Calculations on Sb_i migration in Ti2AlC (P63/mmc) with DFT-r2SCAN yield a magnetic moment of Sb (at the transition state) of 0 μB, a relaxation volume (at the transition state) of 17.9 Å³, a shortest Sb-Al distance (at the transition state) of 2.55 Å and a shortest Sb-Ti distance (at the transition state) of 2.80 Å.

Calculations on one added atom of antimony in tantalum disilicide (P6222) (having taken the site of one Si, which it pushed off) with DFT-r2SCAN yield a magnetic moment of Sb of 0 μB, a relaxation volume of 26.9 Å³, a shortest Sb-Si distance of 2.69 Å and a shortest Sb-Ta distance of 2.69 Å.